First-principles data

cluster of 4 Ag atoms on the bare ZrN(100) surface, energetically preferred flat adsorption geometry / r2SCAN+rVV10 / shortest Ag-Ag distance within the cluster 2.72 Å / shortest distance to a surface N atom 2.71 Å / net Bader charge on the cluster -1.17 e / net Hirshfeld spin moment on the cluster 0.0 μB / adhesion energy against the free cluster frozen in this shape (positive if bound) 4.96 eV
cobalt disilicide (CoSi2), B step edge (close-packed, triangular microfacet) on the (111) face, fluorite structure, unreconstructed, full Si-Co-Si trilayer termination, single-layer step on vicinal (331), terrace width 7.6 Å, second most stable edge in PBEsol at midpoint chemical potentials, lowest-coordinated edge atom 4-fold Si, 1 excess Si per period relative to bulk and terraces / r2SCAN+rVV10 on rescaled PBEsol geometries (remark: rough, as it depends on the slab's thickness; such dipoles came out smaller than the few measured ones) / step dipole moment per period (positive if it lowers the work function) -0.069 D
IrO2 [P42/mnm], Al migration by the vacancy mechanism, on Ir's site, paired with a vacancy of Ir, rich limits set by the pure elements or spontaneous vacancies, ignoring other compounds / DFT (r2SCAN) (remark: this method missed its lab check; diffusion in real samples may be far faster) / activation energy of diffusion with equilibrium vacancies (Ir-rich) 8.70 eV / activation energy of diffusion with equilibrium vacancies (O-rich) 5.84 eV
clean RuAl(110) surface, surface Ru atom (bonded to H, 6 Al and 4 Ru, and to C of the adsorbate; level with the adsorbate-free surface's top heavy atom) beside reacted Sn(NMe2)4 (split into C6H18N3Sn (on Al and Ru) and C2H6N (on Al and Ru)), surface concentration Γ = 1.00 nm⁻² / r2SCAN ΔSCF on r2SCAN+rVV10 geometries (remark: its lab check passed, but had no case like this; other products may be lower) / core-level Ru 3d5/2 binding-energy shift (relative to the substrate's own line) -0.10 eV / initial-state part of the Ru 3d5/2 shift (relative to the substrate's own line) -0.03 eV / final-state (screening) part of the Ru 3d5/2 shift (relative to the substrate's own line) -0.07 eV
non-crystalline InGaZnO4, In atom (bonded to 6 O at 2.11 to 2.33 Å), quenched sample no. 4, free of defects / LAK on r2SCAN geometries (remark: such values missed their lab check, which had only other elements; a learned potential made the glass) / quadrupole coupling C_Q of ¹¹⁵In -151 MHz
gas-phase dissociation Mo(iPrCp)2H → Mo(iPrCp)H + iPrCp / r2SCAN-D4//ωB97X-D3(BJ) (remark: not checked against measurements; a ground state's spin is unsure) / bond dissociation energy at 0 K 4.80 eV
Mo(N(CH3)2)4 adsorbed on Mo(110) precovered with 9.1 NH per nm², A = 1.75 nm² / r2SCAN+rVV10//rev-vdW-DF2 (remark: the same calculation in rev-vdW-DF2 missed its lab check on clean surfaces; the layer rearranges into a higher form than its reference, and a lower one may exist) / adsorption energy (negative if bound) -1.79 eV
intermediate in the aqueous oxidation of the Si-Si bond of SiF3-Si(SiH3)3 (a cluster model of silicon) by HO2⁻, 3 further explicit waters, etchant at 1 mol/L, multistep oxidation; at this point: adduct / B3LYP-D4/C-PCM / Si-Si distance (bond to the leaving group) 2.367 Å / Si-O distance (new bond) 1.767 Å / angle between the new bond and the bond to the leaving group 85 degrees